Relaxed structures from a DFT study of these cases:
- an O vacancy with added H near the interface of amorphous HfO2 on monolayer MoS2
- an O vacancy near the interface of amorphous HfO2 on monolayer MoS2

They can include metastable forms and reference structures, such as a clean host or a free molecule. Learned potentials proposed many of the starting structures, and made any amorphous part.

A periodic cell (H9Hf46Mo16O95S32, charge -2, net moment 1 μB), relaxed in r2SCAN+rVV10:
198
Lattice="12.6898 0 0 0 10.9897 0 0 0 19.6023" pbc="T T T"
S 1.879 1.699 1.438
S 11.361 1.706 1.429
S 0.307 4.404 1.429
S 11.387 7.149 1.42
S 0.311 9.924 1.382
S 9.786 9.961 1.426
S 8.165 1.725 1.497
S 5.048 1.751 1.509
S 9.805 4.426 1.488
S 3.518 4.509 1.481
S 6.639 4.487 1.536
S 1.892 7.181 1.464
S 8.179 7.207 1.514
S 3.472 9.974 1.475
S 6.601 9.996 1.54
S 5.041 7.253 1.576
Mo 0.261 0.759 2.924
Mo 11.409 9.019 2.936
Mo 3.43 0.845 3.006
Mo 9.792 0.799 2.993
Mo 1.973 3.527 2.95
Mo 11.4 3.499 3.018
Mo 0.299 6.245 2.982
Mo 9.794 6.278 3.014
Mo 1.863 9.029 2.994
Mo 8.214 9.05 3.037
Mo 6.612 0.827 3.089
Mo 5.05 3.585 3.079
Mo 8.224 3.556 3.064
Mo 3.456 6.294 3.078
Mo 6.63 6.31 3.103
Mo 5.025 9.074 3.094
S 0.357 4.37 4.525
S 11.401 7.195 4.495
S 9.861 9.938 4.507
S 0.309 9.975 4.51
S 4.972 1.742 4.63
S 8.248 1.721 4.621
S 11.431 1.657 4.572
S 3.433 4.426 4.643
S 6.647 4.468 4.643
S 9.844 4.454 4.591
S 1.83 7.204 4.572
S 8.247 7.227 4.614
S 3.37 10.031 4.591
S 6.633 9.974 4.637
S 5.02 7.231 4.654
H 1.536 1.568 5.612
H 11.535 7.409 6.548
S 2.324 2.042 6.627
H 8.617 9.998 6.661
H 8.727 3.316 7.127
H 6.16 5.37 7.289
O 8.939 10.599 7.34
O 11.745 10.584 7.279
Hf 10.49 1.062 7.373
O 12.07 7.454 7.368
O 11.783 2.478 7.547
O 6.538 6.223 7.548
O 3.439 6.53 7.545
O 1.309 4.671 7.715
O 5.143 3.765 7.772
O 8.688 2.757 7.923
O 4.12 9.646 7.93
O 1.749 9.63 8.027
Hf 3.388 4.64 8.111
O 4.947 0.966 8.292
Hf 2.928 0.308 8.384
O 10.901 4.85 8.45
Hf 12.484 9.219 8.426
O 7.365 8.857 8.515
Hf 6.395 2.502 8.638
Hf 0.708 2.818 8.551
Hf 12.585 5.822 8.56
Hf 3.1 8.032 8.704
Hf 5.811 10.107 8.882
O 7.298 0.574 9.239
O 1.138 7.399 9.152
O 10.228 0.656 9.334
O 0.941 0.981 9.278
Hf 7.007 6.914 9.269
O 2.785 3.033 9.417
O 8.937 6.305 9.432
O 10.541 8.75 9.425
Hf 8.93 9.951 9.38
O 7.258 4.325 9.572
Hf 9.403 4.274 9.637
O 5.092 7.887 9.614
O 3.434 5.465 10.026
O 0.561 4.135 10.125
O 3.011 0.012 10.354
O 0.272 9.588 10.387
O 5.762 2.438 10.517
O 11.982 6.44 10.457
O 10.992 3.102 10.592
O 5.63 10.453 10.815
O 2.89 8.123 10.864
O 8.271 8.441 10.856
O 8.405 2.563 10.964
Hf 10.014 7.25 10.954
O 6.355 6.136 11.128
Hf 1.003 0.373 11.217
Hf 0.697 7.8 11.23
Hf 10.15 1.452 11.26
Hf 2.565 3.93 11.295
O 8.706 10.837 11.288
Hf 6.939 0.98 11.417
O 10.043 5.229 11.417
Hf 4.422 6.706 11.368
Hf 6.618 4.079 11.549
Hf 11.978 4.623 11.72
Hf 3.876 9.987 11.88
O 1.312 5.485 11.979
O 1.611 2.186 12.057
O 4.615 4.365 12.136
O 11.449 8.157 12.139
O 11.867 0.647 12.163
O 5.112 8.43 12.461
O 1.906 10.137 12.517
Hf 8.068 9.204 12.765
O 6.64 2.369 13.008
O 7.992 4.589 13.021
O 9.098 7.302 12.997
O 4.357 0.423 13.09
O 1.292 7.817 13.101
O 9.631 1.618 13.249
O 6.983 10.821 13.189
O 3.56 6.5 13.252
O 12.147 3.481 13.374
O 9.767 9.745 13.513
O 2.571 3.958 13.594
O 11.987 6.047 13.655
Hf 1.598 6 14.037
Hf 10.988 0.289 14.138
Hf 1.16 2.508 14.144
Hf 10.866 7.873 14.08
O 5.836 5.877 14.184
Hf 8.356 2.935 14.268
Hf 4.417 4.424 14.422
Hf 7.879 6.193 14.398
Hf 4.894 7.709 14.359
O 7.035 8.232 14.407
Hf 1.425 9.371 14.431
Hf 5.711 0.784 14.467
O 12.07 9.524 14.541
O 1.541 0.46 14.666
O 3.385 9.009 14.856
O 4.589 2.433 15.063
O 9.822 6.091 15.145
Hf 11.381 4.696 15.213
O 12.268 1.675 15.33
O 0.75 4.474 15.335
O 10.01 3.181 15.437
O 1.164 7.451 15.427
O 7.358 1.697 15.508
O 7.639 4.442 15.5
O 3.196 5.662 15.523
O 5.542 10.179 15.668
O 10.008 0.449 15.804
O 9.757 8.624 15.874
O 2.082 2.524 16.09
O 5.078 7.697 16.376
O 11.806 6.451 16.455
O 7.679 6.83 16.473
O 5.108 4.412 16.554
Hf 1.116 0.64 16.721
Hf 6.925 8.787 16.653
O 1.47 9.595 16.664
Hf 3.741 9.426 16.881
Hf 11.056 1.99 17.048
Hf 4.059 2.4 17.055
Hf 9.987 7.039 17.126
O 7.917 10.444 17.114
O 11.648 3.989 17.168
O 3.183 0.452 17.25
Hf 1.045 3.903 17.323
Hf 7.03 4.972 17.34
Hf 0.646 7.65 17.303
O 11.905 0.034 17.381
Hf 10.087 10.106 17.392
Hf 7.58 1.456 17.489
Hf 3.62 5.886 17.483
O 5.632 1.505 17.814
O 2.888 7.821 17.785
O 1.44 5.841 17.869
O 11.414 8.405 17.921
O 0.37 2.117 17.991
O 3.062 3.9 18.037
O 7.704 3.335 18.083
O 9.586 1.158 18.177
O 8.971 5.597 18.23
O 8.744 8.448 18.246
O 5.494 9.292 18.171
O 5.481 5.933 18.505
H 9.346 4.914 18.805
H 5.697 10.003 18.795
H 8.6 8.208 19.176
H 5.57 6.511 19.285

A periodic cell (H9Hf46Mo16O95S32, charge -1), relaxed in r2SCAN+rVV10:
198
Lattice="12.6898 0 0 0 10.9897 0 0 0 19.6023" pbc="T T T"
S 1.85 1.636 1.391
S 11.319 1.646 1.397
S 0.305 4.34 1.436
S 11.36 7.083 1.414
S 0.274 9.854 1.358
S 9.75 9.896 1.419
S 5.017 1.672 1.494
S 8.133 1.66 1.483
S 3.458 4.434 1.489
S 6.604 4.431 1.521
S 9.772 4.368 1.471
S 1.867 7.125 1.467
S 8.144 7.145 1.506
S 6.569 9.931 1.537
S 3.443 9.956 1.489
S 4.998 7.204 1.579
Mo 0.232 0.712 2.863
Mo 11.373 8.956 2.926
Mo 9.763 0.736 2.979
Mo 3.399 0.884 3.013
Mo 1.964 3.397 2.978
Mo 11.37 3.435 2.996
Mo 8.191 3.491 3.047
Mo 0.275 6.189 2.984
Mo 9.766 6.215 3.004
Mo 1.826 8.983 2.985
Mo 8.181 8.987 3.034
Mo 6.585 0.764 3.085
Mo 5.026 3.506 3.065
Mo 3.419 6.235 3.083
Mo 6.59 6.252 3.097
Mo 4.994 9.028 3.094
S 11.413 1.6 4.539
S 0.328 4.295 4.516
S 11.37 7.134 4.494
S 0.267 9.936 4.48
S 9.828 9.876 4.5
S 4.957 1.703 4.639
S 8.222 1.661 4.606
S 3.418 4.349 4.639
S 6.618 4.406 4.631
S 9.815 4.387 4.574
S 1.8 7.158 4.577
S 8.215 7.159 4.605
S 6.606 9.913 4.64
S 3.335 10.015 4.565
S 4.985 7.178 4.653
H 1.111 1.062 6.137
S 2.134 1.861 6.518
H 11.472 7.41 6.626
H 8.674 10.006 6.667
H 8.777 3.342 7.128
H 6.164 5.384 7.311
O 8.967 10.629 7.339
O 11.772 10.62 7.272
Hf 10.505 1.095 7.426
O 12.095 7.468 7.373
O 11.799 2.516 7.535
O 6.542 6.245 7.545
O 3.452 6.576 7.556
O 1.369 4.668 7.686
O 5.139 3.788 7.761
O 8.727 2.772 7.915
O 4.132 9.696 7.926
O 1.763 9.677 8.043
Hf 3.417 4.699 8.169
O 4.956 1.01 8.283
Hf 2.95 0.366 8.411
O 10.922 4.896 8.44
Hf 12.498 9.244 8.424
Hf 0.732 2.838 8.547
O 7.38 8.888 8.507
Hf 6.41 2.535 8.639
Hf 12.63 5.825 8.575
Hf 3.112 8.088 8.706
Hf 5.826 10.139 8.879
O 1.155 7.43 9.145
O 7.311 0.607 9.231
O 0.941 1.014 9.296
Hf 7.022 6.947 9.264
O 10.256 0.67 9.359
O 2.801 3.047 9.414
O 8.948 6.332 9.428
O 10.553 8.775 9.416
Hf 8.942 9.972 9.389
O 7.279 4.342 9.559
Hf 9.429 4.307 9.631
O 5.11 7.93 9.611
O 0.562 4.189 10.085
O 3.453 5.489 10.057
O 3.016 0.055 10.376
O 0.275 9.619 10.385
O 5.775 2.467 10.513
O 12.006 6.47 10.46
O 11.009 3.124 10.588
O 5.634 10.487 10.81
O 2.906 8.158 10.859
O 8.284 8.465 10.851
O 8.417 2.591 10.971
Hf 10.032 7.274 10.951
O 6.365 6.157 11.115
Hf 1.006 0.399 11.227
Hf 0.708 7.839 11.227
Hf 10.16 1.484 11.28
Hf 2.609 3.94 11.326
O 8.715 10.864 11.29
Hf 6.95 1.006 11.418
O 10.064 5.254 11.407
Hf 4.443 6.757 11.371
Hf 6.64 4.103 11.547
Hf 11.999 4.642 11.716
Hf 3.886 10.023 11.892
O 1.333 5.47 11.986
O 1.611 2.218 12.055
O 4.635 4.364 12.147
O 11.459 8.186 12.138
O 11.876 0.671 12.179
O 5.129 8.463 12.466
O 1.909 10.148 12.517
Hf 8.079 9.226 12.765
O 6.653 2.391 13.008
O 8.01 4.612 13.019
O 9.108 7.323 12.992
O 4.36 0.462 13.095
O 1.301 7.827 13.096
O 3.574 6.524 13.241
O 6.988 10.839 13.183
O 9.64 1.635 13.26
O 12.15 3.498 13.376
O 9.776 9.765 13.517
O 2.596 3.963 13.603
O 11.998 6.064 13.646
Hf 1.616 6.014 14.033
Hf 10.999 0.302 14.145
Hf 1.166 2.526 14.147
Hf 10.877 7.887 14.078
O 5.848 5.898 14.179
Hf 8.367 2.956 14.268
Hf 4.441 4.434 14.425
Hf 7.891 6.215 14.395
Hf 4.905 7.727 14.362
O 7.047 8.253 14.409
Hf 1.432 9.385 14.428
Hf 5.725 0.803 14.468
O 12.079 9.535 14.549
O 1.545 0.476 14.664
O 3.396 9.03 14.85
O 4.607 2.448 15.075
O 9.831 6.108 15.141
Hf 11.392 4.712 15.204
O 12.277 1.694 15.338
O 0.763 4.489 15.328
O 10.018 3.201 15.444
O 1.187 7.466 15.423
O 7.368 1.716 15.507
O 7.645 4.46 15.496
O 3.215 5.681 15.514
O 5.553 10.194 15.662
O 10.015 0.469 15.811
O 9.762 8.644 15.876
O 2.094 2.538 16.092
O 11.818 6.478 16.437
O 5.085 7.712 16.381
O 7.687 6.849 16.473
O 5.121 4.43 16.557
Hf 6.934 8.808 16.646
Hf 1.123 0.657 16.72
O 1.479 9.611 16.662
Hf 3.745 9.443 16.875
Hf 11.066 2.013 17.049
Hf 4.071 2.413 17.059
Hf 9.998 7.055 17.12
O 7.922 10.463 17.129
O 11.661 4.013 17.167
O 3.192 0.468 17.259
Hf 1.057 3.92 17.316
Hf 7.04 4.99 17.333
Hf 0.654 7.667 17.294
O 11.915 0.052 17.388
Hf 10.097 10.123 17.389
Hf 7.596 1.479 17.484
Hf 3.631 5.909 17.471
O 5.646 1.518 17.829
O 2.898 7.84 17.794
O 1.45 5.859 17.866
O 11.424 8.416 17.928
O 0.381 2.137 17.996
O 3.076 3.921 18.038
O 7.71 3.357 18.095
O 9.595 1.18 18.184
O 8.987 5.609 18.225
O 8.753 8.459 18.246
O 5.497 9.332 18.166
O 5.49 5.946 18.508
H 5.697 10.11 18.704
H 9.366 4.894 18.755
H 8.607 8.224 19.174
H 5.59 6.561 19.255

A periodic cell (H9Hf46Mo16O95S32, charge -2, net moment 1 μB), relaxed in r2SCAN+rVV10:
198
Lattice="12.6898 0 0 0 10.9897 0 0 0 19.6023" pbc="T T T"
S 1.825 1.726 1.387
S 11.28 1.739 1.426
S 0.214 4.437 1.442
S 11.317 7.176 1.429
S 0.255 9.974 1.395
S 9.725 9.983 1.433
S 8.11 1.735 1.499
S 5.005 1.758 1.492
S 9.716 4.446 1.492
S 3.415 4.482 1.511
S 6.552 4.485 1.539
S 1.815 7.197 1.471
S 8.101 7.214 1.512
S 3.413 9.963 1.464
S 6.544 9.997 1.53
S 4.964 7.25 1.57
Mo 0.195 0.865 2.924
Mo 11.348 9.053 2.938
Mo 3.401 0.843 2.967
Mo 9.734 0.819 3.005
Mo 1.801 3.507 2.992
Mo 11.305 3.528 3.029
Mo 0.223 6.267 3
Mo 9.715 6.297 3.015
Mo 1.814 9.054 2.998
Mo 8.149 9.06 3.036
Mo 6.551 0.83 3.082
Mo 4.981 3.551 3.086
Mo 8.141 3.564 3.067
Mo 3.375 6.3 3.074
Mo 6.548 6.313 3.104
Mo 4.962 9.078 3.086
H 1.891 1.623 3.876
S 11.319 7.223 4.491
S 0.242 10.03 4.487
S 9.796 9.95 4.511
S 4.906 1.722 4.627
S 8.174 1.727 4.621
S 11.355 1.703 4.595
S 0.235 4.409 4.577
S 3.34 4.434 4.615
S 6.561 4.471 4.647
S 9.748 4.477 4.6
S 1.767 7.227 4.582
S 8.166 7.237 4.615
S 3.33 10.047 4.58
S 6.57 9.977 4.633
S 4.943 7.235 4.653
H 11.445 7.785 6.524
H 8.691 9.954 6.685
S 2.312 2.231 6.769
H 8.716 3.334 7.138
O 11.745 10.646 7.239
O 12.06 7.717 7.274
Hf 10.477 1.089 7.414
H 6.109 5.353 7.36
O 8.939 10.6 7.352
O 6.563 6.198 7.52
O 11.726 2.529 7.627
O 3.396 6.429 7.625
O 5.186 3.784 7.811
O 8.674 2.755 7.918
O 4.159 9.67 7.894
O 1.196 4.743 7.995
O 1.803 9.707 7.969
Hf 3.361 4.487 8.174
O 5.017 0.98 8.276
Hf 2.977 0.419 8.355
O 10.848 4.915 8.371
Hf 12.444 6.02 8.382
O 7.389 8.834 8.525
Hf 12.582 9.398 8.482
Hf 0.679 2.802 8.614
Hf 3.108 8.05 8.647
Hf 6.435 2.503 8.665
Hf 5.841 10.104 8.863
O 1.095 7.509 9.062
O 7.338 0.567 9.252
O 0.896 0.912 9.278
Hf 7 6.883 9.26
O 10.259 0.632 9.358
O 8.945 6.332 9.422
O 10.576 8.752 9.45
Hf 8.951 9.935 9.4
O 2.852 2.945 9.555
O 7.283 4.347 9.586
Hf 9.411 4.3 9.63
O 5.094 7.862 9.585
O 3.464 5.358 10.113
O 3.041 0.016 10.33
O 12.033 6.351 10.358
O 5.793 2.433 10.538
O 0.644 3.715 10.474
O 0.32 9.576 10.472
O 10.947 3.129 10.551
O 2.892 8.094 10.799
O 5.676 10.424 10.8
Hf 10.031 7.25 10.94
O 8.298 8.437 10.875
O 8.407 2.552 10.971
O 6.351 6.126 11.133
Hf 1.062 0.38 11.24
Hf 0.739 7.72 11.195
Hf 10.168 1.467 11.261
Hf 4.416 6.696 11.337
O 8.737 10.835 11.302
Hf 6.957 0.963 11.429
Hf 2.556 3.855 11.36
O 10.063 5.243 11.406
Hf 6.651 4.067 11.579
Hf 12.007 4.599 11.739
Hf 3.91 10.002 11.859
O 1.308 5.531 11.957
O 11.503 8.059 12.119
O 11.904 0.68 12.162
O 1.788 2.042 12.236
O 4.711 4.293 12.26
O 5.099 8.426 12.463
O 1.984 10.148 12.547
Hf 8.115 9.204 12.775
O 4.449 0.443 13.04
O 6.704 2.349 13.033
O 8.031 4.59 13.041
O 9.132 7.301 13.012
O 1.33 7.827 13.081
O 3.59 6.476 13.235
O 7.033 10.809 13.21
O 9.671 1.624 13.257
O 12.203 3.466 13.388
O 9.836 9.734 13.488
O 2.565 3.995 13.622
O 12.031 6.034 13.693
Hf 1.616 6.003 14.027
Hf 11.034 0.29 14.126
Hf 10.909 7.859 14.07
Hf 1.215 2.479 14.185
O 5.873 5.876 14.236
Hf 8.397 2.932 14.276
Hf 4.445 4.417 14.409
Hf 7.912 6.196 14.41
Hf 4.909 7.689 14.35
O 7.059 8.235 14.408
Hf 1.464 9.365 14.427
Hf 5.751 0.793 14.463
O 12.11 9.518 14.526
O 1.596 0.434 14.723
O 3.413 8.991 14.88
O 4.608 2.425 15.072
Hf 11.423 4.69 15.24
O 9.863 6.091 15.155
O 12.31 1.65 15.346
O 0.785 4.476 15.373
O 1.176 7.448 15.426
O 7.39 1.706 15.525
O 10.055 3.17 15.454
O 7.694 4.441 15.519
O 3.242 5.691 15.524
O 5.567 10.199 15.675
O 10.046 0.437 15.799
O 9.798 8.624 15.87
O 2.124 2.511 16.125
O 5.115 7.709 16.381
O 11.838 6.424 16.498
O 7.713 6.84 16.483
O 5.146 4.393 16.581
Hf 6.945 8.796 16.631
O 1.501 9.576 16.694
Hf 1.155 0.618 16.755
Hf 3.77 9.417 16.888
Hf 11.094 1.98 17.05
Hf 4.099 2.396 17.068
Hf 10.018 7.038 17.126
O 7.942 10.447 17.13
O 11.68 3.972 17.2
O 3.217 0.442 17.294
Hf 1.079 3.895 17.339
Hf 7.057 4.973 17.338
Hf 0.679 7.639 17.307
O 11.933 0.026 17.406
Hf 10.118 10.101 17.378
Hf 7.614 1.463 17.496
Hf 3.653 5.88 17.478
O 5.668 1.492 17.85
O 2.928 7.811 17.81
O 1.48 5.832 17.894
O 11.452 8.402 17.927
O 0.404 2.107 18.017
O 7.717 3.343 18.118
O 3.102 3.894 18.057
O 9.614 1.163 18.181
O 9.005 5.595 18.234
O 5.527 9.313 18.176
O 8.792 8.451 18.253
O 5.516 5.951 18.512
H 5.73 10.103 18.696
H 9.384 4.876 18.757
H 5.619 6.606 19.221
H 8.641 8.222 19.182

A periodic cell (H9Hf46Mo16O95S32, charge -1, net moment 2 μB), relaxed in r2SCAN+rVV10:
198
Lattice="12.6898 0 0 0 10.9897 0 0 0 19.6023" pbc="T T T"
S 1.992 1.717 1.365
S 11.458 1.718 1.415
S 0.375 4.444 1.417
S 11.472 7.174 1.433
S 0.404 9.937 1.381
S 9.875 9.963 1.442
S 5.153 1.744 1.511
S 8.266 1.728 1.51
S 9.874 4.443 1.494
S 3.588 4.487 1.505
S 1.984 7.189 1.474
S 8.261 7.202 1.54
S 3.577 9.955 1.469
S 6.702 9.983 1.546
S 6.709 4.482 1.558
S 5.134 7.246 1.595
Mo 0.396 0.799 2.911
Mo 3.525 0.816 2.982
Mo 9.902 0.802 3
Mo 1.964 3.525 2.953
Mo 11.491 3.527 3.007
Mo 0.38 6.266 2.995
Mo 9.891 6.288 3.028
Mo 1.964 9.046 2.999
Mo 11.505 9.04 2.953
Mo 6.709 0.817 3.096
Mo 5.125 3.55 3.099
Mo 8.306 3.552 3.076
Mo 3.536 6.294 3.086
Mo 6.71 6.303 3.129
Mo 8.309 9.05 3.058
Mo 5.117 9.072 3.106
H 1.928 1.673 3.861
S 11.544 1.684 4.54
S 0.403 4.403 4.547
S 11.495 7.218 4.516
S 9.957 9.948 4.529
S 0.402 10.003 4.51
S 5.056 1.708 4.628
S 8.347 1.712 4.623
S 3.482 4.424 4.616
S 9.932 4.459 4.597
S 1.919 7.221 4.587
S 8.339 7.222 4.635
S 3.472 10.028 4.595
S 6.721 4.452 4.663
S 5.099 7.227 4.673
S 6.727 9.97 4.651
S 2.358 2.087 6.675
H 8.525 10.002 6.715
H 11.102 7.38 6.962
H 8.722 3.306 7.171
O 11.713 10.572 7.271
H 6.125 5.338 7.375
O 11.941 7.431 7.436
O 8.924 10.601 7.351
Hf 10.466 1.05 7.487
O 11.729 2.501 7.54
O 6.553 6.197 7.528
O 3.438 6.467 7.566
O 1.294 4.695 7.686
O 5.167 3.762 7.772
O 8.665 2.716 7.94
O 4.107 9.631 7.888
O 1.726 9.618 7.987
Hf 3.364 4.547 8.137
Hf 2.911 0.331 8.329
O 4.964 0.944 8.287
Hf 0.736 2.791 8.444
O 10.821 4.886 8.426
Hf 12.473 9.213 8.43
O 7.349 8.843 8.51
Hf 12.564 5.767 8.616
Hf 6.385 2.476 8.655
Hf 3.076 8.015 8.666
Hf 5.777 10.079 8.892
O 1.1 7.403 9.118
O 7.291 0.548 9.264
O 0.913 0.984 9.255
Hf 6.984 6.894 9.27
O 10.232 0.622 9.396
O 10.508 8.751 9.447
Hf 8.889 9.935 9.418
O 2.768 3.066 9.531
O 8.909 6.327 9.459
O 7.249 4.329 9.582
O 5.078 7.906 9.602
Hf 9.386 4.29 9.655
O 0.462 4.156 10.033
O 3.431 5.47 10.058
O 2.984 0.037 10.332
O 0.246 9.606 10.381
O 5.741 2.433 10.526
O 11.967 6.452 10.494
O 10.938 3.1 10.613
O 2.861 8.148 10.827
O 5.6 10.45 10.821
O 8.236 8.445 10.878
O 8.365 2.554 10.993
Hf 9.998 7.259 10.974
O 6.311 6.128 11.128
Hf 0.986 0.409 11.194
Hf 0.678 7.825 11.22
Hf 10.12 1.456 11.306
Hf 2.61 3.94 11.35
Hf 4.393 6.748 11.346
O 8.683 10.835 11.322
Hf 6.908 0.97 11.431
O 10.031 5.237 11.426
Hf 6.604 4.071 11.558
Hf 11.968 4.604 11.7
Hf 3.836 10.017 11.865
O 1.284 5.444 11.981
O 1.567 2.209 12.074
O 11.85 0.655 12.187
O 4.61 4.302 12.187
O 11.433 8.18 12.158
O 5.059 8.452 12.475
O 1.869 10.154 12.506
Hf 8.055 9.213 12.784
O 6.623 2.365 13.027
O 7.973 4.595 13.033
O 9.08 7.31 13.014
O 4.326 0.453 13.08
O 1.288 7.818 13.085
O 3.539 6.482 13.226
O 6.95 10.814 13.202
O 9.613 1.619 13.286
O 12.111 3.492 13.394
O 9.752 9.753 13.539
O 2.552 3.955 13.638
O 11.976 6.062 13.673
Hf 1.573 5.998 14.027
Hf 1.13 2.514 14.148
Hf 10.857 7.872 14.088
Hf 10.98 0.285 14.152
O 5.815 5.878 14.201
Hf 8.335 2.94 14.274
Hf 4.404 4.416 14.428
Hf 7.856 6.2 14.405
Hf 4.853 7.696 14.354
O 7.001 8.237 14.417
Hf 1.406 9.38 14.416
Hf 5.68 0.795 14.459
O 12.055 9.521 14.572
O 1.52 0.465 14.675
O 3.361 9.014 14.858
O 4.57 2.436 15.089
Hf 11.36 4.701 15.211
O 9.796 6.093 15.158
O 0.729 4.483 15.345
O 12.251 1.679 15.354
O 1.155 7.458 15.417
O 7.33 1.705 15.514
O 9.985 3.187 15.463
O 7.619 4.446 15.513
O 3.192 5.691 15.517
O 5.515 10.199 15.676
O 9.989 0.457 15.823
O 9.726 8.636 15.892
O 2.066 2.527 16.106
O 11.784 6.469 16.448
O 5.051 7.71 16.386
O 7.652 6.844 16.49
O 5.087 4.414 16.578
Hf 6.894 8.805 16.633
Hf 1.093 0.646 16.728
O 1.451 9.602 16.666
Hf 3.712 9.435 16.873
Hf 11.035 2.003 17.055
Hf 4.039 2.403 17.071
Hf 9.965 7.046 17.126
O 11.629 4.003 17.184
O 7.887 10.453 17.152
O 3.159 0.459 17.281
Hf 1.028 3.911 17.32
Hf 7.003 4.979 17.338
Hf 0.625 7.66 17.284
O 11.886 0.045 17.412
Hf 10.069 10.113 17.393
Hf 7.564 1.472 17.479
Hf 3.599 5.904 17.472
O 2.87 7.836 17.809
O 5.617 1.502 17.851
O 1.421 5.854 17.877
O 11.403 8.408 17.938
O 0.358 2.131 18.015
O 7.665 3.349 18.122
O 3.044 3.913 18.057
O 9.563 1.18 18.199
O 8.954 5.6 18.243
O 5.467 9.342 18.174
O 8.745 8.456 18.27
O 5.456 5.944 18.524
H 5.668 10.174 18.626
H 9.343 4.851 18.713
H 5.579 6.619 19.212
H 8.604 8.21 19.195
